| formula | system | method | remark | result |
|---|---|---|---|---|
| the reaction cyclo[CCHCH(O)CHCHCH]* → CHCHCHCCHCHO* on Ir(111) | - | harmonic transition-state theory on optB88-vdW//rev-vdW-DF2 | the same calculation in rev-vdW-DF2 missed its lab check on barriers | log10 of the forward rate coefficient in s⁻¹ at 200 °C 3.6; log10 of the forward rate coefficient in s⁻¹ at 300 °C 5.3; log10 of the forward rate coefficient in s⁻¹ at 400 °C 6.6; base-10 logarithm of the reverse reaction rate constant in s⁻¹ at 300 °C 0.1 |
| decomposition of adsorbed Al(N(CH$_{3}$)$_{2}$)Br to adsorbed AlBr and N(CH$_{3}$)$_{2}$ on the Al/Sc termination of Al$_{3}$Sc(111) | - | harmonic transition-state theory on r2SCAN+rVV10//rev-vdW-DF2 | the same calculation in rev-vdW-DF2 missed its lab check on barriers; no saddle was found on the path | log10 of the forward rate coefficient in s⁻¹ at 200 °C 6.9; log10 of the forward rate coefficient in s⁻¹ at 300 °C 8.3; log10 of the forward rate coefficient in s⁻¹ at 400 °C 9.3; log₁₀(k_−1/s⁻¹), reverse step, per site with θ = 1 for each reacting adsorbate, T = 300 °C 10.7 |
| the reaction CH3Cl* → CH3* + Cl* on Al-terminated θ-CuAl2(001) | - | harmonic transition-state theory on optB88-vdW//rev-vdW-DF2 | the same calculation in rev-vdW-DF2 missed its lab check on barriers | log10 of the forward rate coefficient in s⁻¹ at 200 °C 9.7; log10 of the forward rate coefficient in s⁻¹ at 300 °C 10.3; log10 of the forward rate coefficient in s⁻¹ at 400 °C 10.8; log₁₀(k_−1/s⁻¹), reverse step, per site with θ = 1 for each reacting adsorbate, T = 300 °C -8.2; log10 of the probability of reaction per surface impingement from the gas at 300 °C -1.3 |
| elementary step CH$_{3}$C(O)$_{2}$CC(CH$_{2}$)O* + * → CH$_{3}$C(O)O* + CH$_{2}$C(C)O* on Rh(211) | - | harmonic transition-state theory on rev-vdW-DF2 | this method missed its lab check on barriers | log10 of the forward rate coefficient in s⁻¹ at 200 °C 7.4; log10 of the forward rate coefficient in s⁻¹ at 300 °C 8.5; log10 of the forward rate coefficient in s⁻¹ at 400 °C 9.3; log₁₀(k_−1/s⁻¹), reverse step, per site with θ = 1 for each reacting adsorbate, T = 300 °C -5.9 |
| hfac ligand loss on Ru(0001) (AlH$_{2}$(hfac)* → AlH$_{2}$* + hfac*) | hfac: hexafluoroacetylacetonate | harmonic transition-state theory on optB88-vdW//rev-vdW-DF2 | the same calculation in rev-vdW-DF2 missed its lab check on barriers | log10 of the forward rate coefficient in s⁻¹ at 200 °C 0.2; log10 of the forward rate coefficient in s⁻¹ at 300 °C 2.4; log10 of the forward rate coefficient in s⁻¹ at 400 °C 4.0; log₁₀(k_−1/s⁻¹), reverse step, per site with θ = 1 for each reacting adsorbate, T = 300 °C 10.6; log10 of the probability of reaction per surface impingement from the gas at 300 °C 0.0 |
| the reaction SiClF2* → SiClF* + F* on Si-terminated C54-TiSi2(111) | - | harmonic transition-state theory on optB88-vdW//rev-vdW-DF2 | the same calculation in rev-vdW-DF2 missed its lab check on barriers | log10 of the forward rate coefficient in s⁻¹ at 200 °C 7.7; log10 of the forward rate coefficient in s⁻¹ at 300 °C 8.5; log10 of the forward rate coefficient in s⁻¹ at 400 °C 9.1; log₁₀(k_−1/s⁻¹), reverse step, per site with θ = 1 for each reacting adsorbate, T = 300 °C 11.8 |
| the reaction CN* → C* + N* on N/Ti-terminated TiN(100) | - | harmonic transition-state theory on rev-vdW-DF2 | this method missed its lab check on barriers; a much lower path may exist | log10 of the forward rate coefficient in s⁻¹ at 200 °C -24.1; log10 of the forward rate coefficient in s⁻¹ at 300 °C -17.8; log10 of the forward rate coefficient in s⁻¹ at 400 °C -13.3; log₁₀(k_−1/s⁻¹), reverse step, per site with θ = 1 for each reacting adsorbate, T = 300 °C 6.5 |
| reaction AlH3* + CuI* → AlH3I* + Cu* on Cu(111) | - | harmonic transition-state theory on optB88-vdW//rev-vdW-DF2 | the same calculation in rev-vdW-DF2 missed its lab check on barriers; close to its periodic image, so may depend on the cell's size; the barrier may be too low, as DFT didn't follow the whole path; a lower minimum lies just before the saddle; no saddle was found on the path | log10(k$_{f}$/s⁻¹) at 200 °C, per site at unit coverages 9.8; log10(k$_{f}$/s⁻¹) at 300 °C, per site at unit coverages 10.4; log10(k$_{f}$/s⁻¹) at 400 °C, per site at unit coverages 10.9 |
| Al(CH$_{3}$CH(CH$_{2}$)CH$_{3}$)F$_{2}$* → Al(CH$_{3}$CH(CH$_{2}$)CH$_{3}$)F* + F* on the Al/Ni-terminated NiAl(110) surface | - | harmonic transition-state theory on r2SCAN+rVV10//rev-vdW-DF2 | the same calculation in rev-vdW-DF2 missed its lab check on barriers; no saddle was found on the path | log10 of the forward rate coefficient in s⁻¹ at 200 °C 5.2; log10 of the forward rate coefficient in s⁻¹ at 300 °C 6.8; log10 of the forward rate coefficient in s⁻¹ at 400 °C 8.0; log₁₀(k_−1/s⁻¹), reverse step, per site with θ = 1 for each reacting adsorbate, T = 300 °C 13.1; log10 of the probability of reaction per surface impingement from the gas at 300 °C 0.0 |
| bond scission of adsorbed SiHCl$_{3}$ that gives SiHCl$_{2}$* and Cl* on molybdenum (111) | - | harmonic transition-state theory on RPBE//rev-vdW-DF2 | it probably has a faster way to split; the saddle is mainly another motion than the bond's breaking; the reactant is unbound in this method, so this means little | log10 of the forward rate coefficient in s⁻¹ at 200 °C 9.0; log10 of the forward rate coefficient in s⁻¹ at 300 °C 9.6; log10 of the forward rate coefficient in s⁻¹ at 400 °C 10.0 |
| reaction NH* + O* → OH* + N* on Ru/Si-terminated CsCl-type RuSi(110) | - | harmonic transition-state theory on rev-vdW-DF2 | this method missed its lab check on barriers | log10(k$_{f}$/s⁻¹) at 200 °C, per site at unit coverages 1.1; log10(k$_{f}$/s⁻¹) at 300 °C, per site at unit coverages 3.3; log10(k$_{f}$/s⁻¹) at 400 °C, per site at unit coverages 4.8; log₁₀(k_−1/s⁻¹), reverse step, per site with θ = 1 for each reacting adsorbate, T = 300 °C 7.9 |
| the reaction AlCpI* → AlI* + (Cp)* on Al/Co-terminated CoAl(110) | - | harmonic transition-state theory on rev-vdW-DF2 | this method missed its lab check on barriers; the program warned about an electronic state | log10 of the forward rate coefficient in s⁻¹ at 200 °C 7.3; log10 of the forward rate coefficient in s⁻¹ at 300 °C 8.4; log10 of the forward rate coefficient in s⁻¹ at 400 °C 9.2; log₁₀(k_−1/s⁻¹), reverse step, per site with θ = 1 for each reacting adsorbate, T = 300 °C 9.7 |
| Co–ligand bond scission in Co(CH$_{3}$N(CH$_{3}$)CH$_{2}$CHN(CH$_{3}$)CH$_{3}$)Cl$_{2}$* giving CoCl$_{2}$* + CH$_{3}$N(CH$_{3}$)CH$_{2}$CHN(CH$_{3}$)CH$_{3}$* over Si-terminated CoSi$_{2}$(111) | - | harmonic transition-state theory on r2SCAN+rVV10//rev-vdW-DF2 | the same calculation in rev-vdW-DF2 missed its lab check on barriers; a bond is so stretched that an adsorbate may be little more than its pieces; the barrier may be far too high, as the path may not begin at the reactant's lowest pose; no saddle was found on the path | log10 of the forward rate coefficient in s⁻¹ at 200 °C 4.0; log10 of the forward rate coefficient in s⁻¹ at 300 °C 5.7; log10 of the forward rate coefficient in s⁻¹ at 400 °C 6.9 |
| SiClN(CH$_{3}$)$_{2}$* → SiN(CH$_{3}$)$_{2}$* + Cl* on the Mo/Si-terminated (110) surface of tetragonal MoSi$_{2}$ | - | harmonic transition-state theory on optB88-vdW//rev-vdW-DF2 | the same calculation in rev-vdW-DF2 missed its lab check on barriers | log10 of the forward rate coefficient in s⁻¹ at 200 °C 10.3; log10 of the forward rate coefficient in s⁻¹ at 300 °C 10.9; log10 of the forward rate coefficient in s⁻¹ at 400 °C 11.4; log₁₀(k_−1/s⁻¹), reverse step, per site with θ = 1 for each reacting adsorbate, T = 300 °C 10.0 |
| reaction ring-C6* → chain-C6* on Si-terminated tetragonal WSi2(112) | chain-C6: a chain of bare carbon atoms, ring-C6: a ring of bare carbon atoms | harmonic transition-state theory on RPBE//rev-vdW-DF2 | the surface itself rearranges; a pose that displaces a surface atom is lower | log10 of the forward rate coefficient in s⁻¹ at 200 °C 1.8; log10 of the forward rate coefficient in s⁻¹ at 300 °C 3.8; log10 of the forward rate coefficient in s⁻¹ at 400 °C 5.3 |
| the reaction TaNF3* → TaF3* + N* on N-terminated ε-TaN(10-11) | - | harmonic transition-state theory on RPBE//rev-vdW-DF2 | - | log10 of the forward rate coefficient in s⁻¹ at 200 °C -27.8; log10 of the forward rate coefficient in s⁻¹ at 300 °C -20.7; log10 of the forward rate coefficient in s⁻¹ at 400 °C -15.7; log₁₀(k_−1/s⁻¹), reverse step, per site with θ = 1 for each reacting adsorbate, T = 300 °C -13.9 |
| the reaction Ir(acac)* + H* → Ir* + Hacac* on Si-terminated IrSi(011) (axes b < a < c) | Hacac: acetylacetone (enol), acac: acetylacetonate | harmonic transition-state theory on RPBE//rev-vdW-DF2 | - | log10(k$_{f}$/s⁻¹) at 200 °C, per site at unit coverages -1.8; log10(k$_{f}$/s⁻¹) at 300 °C, per site at unit coverages 0.8; log10(k$_{f}$/s⁻¹) at 400 °C, per site at unit coverages 2.7; log₁₀(k_−1/s⁻¹), reverse step, per site with θ = 1 for each reacting adsorbate, T = 300 °C 8.6 |
| the reaction Co(acac)3* + H* → Co(acac)2* + Hacac* on Co/Si-terminated CoSi(100) | Hacac: acetylacetone (enol), acac: acetylacetonate | harmonic transition-state theory on rev-vdW-DF2 | this method missed its lab check on barriers; the saddle is only one stage's, and another may be higher; DFT didn't follow the whole path | log10(k$_{f}$/s⁻¹) at 200 °C, per site at unit coverages 3.6; log10(k$_{f}$/s⁻¹) at 300 °C, per site at unit coverages 5.3; log10(k$_{f}$/s⁻¹) at 400 °C, per site at unit coverages 6.5; log₁₀(k_−1/s⁻¹), reverse step, per site with θ = 1 for each reacting adsorbate, T = 300 °C -6.6 |
| reaction Mo(HN(CH3)2)(N(CH3)2)2(NH)* → Mo(N(CH3)2)2(NH)* + HN(CH3)2* on Mo/N-terminated β-Mo2N(001) | - | harmonic transition-state theory on optB88-vdW//rev-vdW-DF2 | the same calculation in rev-vdW-DF2 missed its lab check on barriers; the barrier may be too low, as DFT didn't follow the whole path | log10 of the forward rate coefficient in s⁻¹ at 200 °C 5.8; log10 of the forward rate coefficient in s⁻¹ at 300 °C 7.4; log10 of the forward rate coefficient in s⁻¹ at 400 °C 8.4; log₁₀(k_−1/s⁻¹), reverse step, per site with θ = 1 for each reacting adsorbate, T = 300 °C 3.9 |
| bond scission of adsorbed CH$_{3}$CHOH that gives CH$_{3}$CHO* and H* on tungsten (110) | - | harmonic transition-state theory on rev-vdW-DF2 | this method missed its lab check on barriers | log10 of the forward rate coefficient in s⁻¹ at 200 °C 9.1; log10 of the forward rate coefficient in s⁻¹ at 300 °C 9.7; log10 of the forward rate coefficient in s⁻¹ at 400 °C 10.2; log₁₀(k_−1/s⁻¹), reverse step, per site with θ = 1 for each reacting adsorbate, T = 300 °C -2.7 |
| surface reaction CHCHCHCHC* → CHCHCHC* + CH* on the Si termination of TiSi(210) indexed with b < c < a | - | harmonic transition-state theory on r2SCAN+rVV10//rev-vdW-DF2 | the same calculation in rev-vdW-DF2 missed its lab check on barriers; the barrier may be too low, as DFT didn't follow the whole path | log10 of the forward rate coefficient in s⁻¹ at 200 °C 0.8; log10 of the forward rate coefficient in s⁻¹ at 300 °C 2.9; log10 of the forward rate coefficient in s⁻¹ at 400 °C 4.5; log₁₀(k_−1/s⁻¹), reverse step, per site with θ = 1 for each reacting adsorbate, T = 300 °C 1.7 |
| Nb(CO)$_{3}$* → Nb(CO)$_{2}$* + CO* on Si-terminated NbSi$_{2}$(10$\bar{1}$2) | - | harmonic transition-state theory on r2SCAN+rVV10//rev-vdW-DF2 | the same calculation in rev-vdW-DF2 missed its lab check on barriers | log10 of the forward rate coefficient in s⁻¹ at 200 °C 9.2; log10 of the forward rate coefficient in s⁻¹ at 300 °C 9.8; log10 of the forward rate coefficient in s⁻¹ at 400 °C 10.2; log₁₀(k_−1/s⁻¹), reverse step, per site with θ = 1 for each reacting adsorbate, T = 300 °C 9.3 |
| splitting of chemisorbed SiHF into adsorbed SiH and a fluorine adatom on Si-terminated Mo$_{3}$Si(110) | - | harmonic transition-state theory on optB88-vdW//rev-vdW-DF2 | the same calculation in rev-vdW-DF2 missed its lab check on barriers | log10 of the forward rate coefficient in s⁻¹ at 200 °C 5.7; log10 of the forward rate coefficient in s⁻¹ at 300 °C 7.0; log10 of the forward rate coefficient in s⁻¹ at 400 °C 7.8; log₁₀(k_−1/s⁻¹), reverse step, per site with θ = 1 for each reacting adsorbate, T = 300 °C 7.7 |
| reaction Ni(iPr-dad)2* → Ni(iPr-dad)* + iPr-dad* on Ni-terminated δ-Ni2Si(100) (axes b < a < c) | iPr-dad: 1,4-diisopropyl-1,4-diazabutadiene | harmonic transition-state theory on r2SCAN+rVV10//rev-vdW-DF2 | the same calculation in rev-vdW-DF2 missed its lab check on barriers; may include the slab's own magnetism | log10 of the forward rate coefficient in s⁻¹ at 200 °C 0.1; log10 of the forward rate coefficient in s⁻¹ at 300 °C 2.4; log10 of the forward rate coefficient in s⁻¹ at 400 °C 3.9 |
| elementary step NiO(CH$_{2}$CHCH$_{2}$)* + * → NiO* + CH$_{2}$CHCH$_{2}$* on Ni(111) | - | harmonic transition-state theory on rev-vdW-DF2 | this method missed its lab check on barriers | log10 of the forward rate coefficient in s⁻¹ at 200 °C 5.5; log10 of the forward rate coefficient in s⁻¹ at 300 °C 6.9; log10 of the forward rate coefficient in s⁻¹ at 400 °C 7.8; log₁₀(k_−1/s⁻¹), reverse step, per site with θ = 1 for each reacting adsorbate, T = 300 °C 10.3 |
| elementary step CH$_{2}$NH* + * → CH$_{2}$* + NH* on Co(0001) | - | harmonic transition-state theory on RPBE//rev-vdW-DF2 | - | log10 of the forward rate coefficient in s⁻¹ at 200 °C 4.1; log10 of the forward rate coefficient in s⁻¹ at 300 °C 5.7; log10 of the forward rate coefficient in s⁻¹ at 400 °C 6.9; log₁₀(k_−1/s⁻¹), reverse step, per site with θ = 1 for each reacting adsorbate, T = 300 °C 2.5; log10 of the probability of reaction per surface impingement from the gas at 300 °C -7.2 |
| reaction H2* → 2 H* on Al-terminated γ-TiAl(110) | - | harmonic transition-state theory on RPBE//rev-vdW-DF2 | a lower path, on which other bonds change too, may exist | log10 of the forward rate coefficient in s⁻¹ at 200 °C -0.2; log10 of the forward rate coefficient in s⁻¹ at 300 °C 1.5; log10 of the forward rate coefficient in s⁻¹ at 400 °C 2.7; log₁₀(k_−1/s⁻¹), reverse step, per site with θ = 1 for each reacting adsorbate, T = 300 °C -2.2; log10 of the probability of reaction per surface impingement from the gas at 300 °C -10.6 |
| CH$_{3}$Cl* → CH$_{3}$* + Cl* on Ni/Si-terminated NiSi(111) | - | harmonic transition-state theory on r2SCAN+rVV10//rev-vdW-DF2 | the same calculation in rev-vdW-DF2 missed its lab check on barriers | log10 of the forward rate coefficient in s⁻¹ at 200 °C 9.9; log10 of the forward rate coefficient in s⁻¹ at 300 °C 10.5; log10 of the forward rate coefficient in s⁻¹ at 400 °C 10.9; log₁₀(k_−1/s⁻¹), reverse step, per site with θ = 1 for each reacting adsorbate, T = 300 °C -13.2; log10 of the probability of reaction per surface impingement from the gas at 300 °C -0.6 |